r²SCAN+rVV10 on rescaled r²SCAN geometries predicts that interstitial I in RhSi (Pnma) (another low site, I takes a site of Si and pushes that atom out, I next to 6 Rh and 3 Si, host Si displaced off the lattice sites, 0.10 Å from the nearest ideal Si site) (remark: not checked against measurements; the lowest interstitial has a host atom off its site, which may take a high barrier to reach; the small cell strains the interstitial, raising its energy) has a relative energy E_rel with respect to the site most favoured by r2SCAN (I with 6 Rh and 4 Si neighbours, host Si pushed off its lattice site, no zero-point correction) of 0.05 eV. PBEsol on rescaled r²SCAN geometries gives the I interstitial (Iᵢ) in cubic trinickel silicide (Pm-3m) (another low site, I takes a site of Si and pushes that atom out, I next to 11 Ni, one Si atom moved from its own site to a site of Ni, host Ni displaced off the lattice sites, 0.20 Å from the nearest ideal Si site) (remark: not checked against measurements; the lowest interstitial has a host atom off its site, which may take a high barrier to reach; the whole cell distorts with the interstitial, so it may depend much on the cell's size; the small cell strains the interstitial, raising its energy) a relative site energy vs. the r2SCAN ground-state site (I next to 12 Ni, Ni and Si host atoms moved off lattice sites), ZPE not included of 0.08 eV. RPBE on rescaled r²SCAN geometries predicts that the He interstitial (Heᵢ) in cubic platinum (Fm-3m) (another low-energy configuration, He with 6 neighboring Pt, 1.97 Å from the closest Pt site of the perfect crystal) (remark: not checked against measurements; run without spin, though r2SCAN would give the crystal moments) has a relative energy E_rel with respect to the site most favoured by r2SCAN (He with 2 neighbouring Pt, no zero-point correction) of 0.00 eV. r²SCAN+rVV10 on rescaled r²SCAN geometries gives the I interstitial (Iᵢ) in cubic trinickel aluminide (Pm-3m) (another low site, I takes a site of Al and pushes that atom out, I next to 12 Ni, one Al atom moved from its own site to a site of Ni, host Ni displaced off the lattice sites, 0.04 Å from the nearest ideal Al site) (remark: not checked against measurements; run without spin, though r2SCAN would give the crystal moments; the lowest interstitial has a host atom off its site, which may take a high barrier to reach; the small cell strains the interstitial, raising its energy) a relative energy (above r2SCAN's most stable site, which has I next to 12 Ni, one Al atom moved from its own site to a site of Ni, host Ni displaced off the lattice sites; without zero-point energy) of 0.06 eV.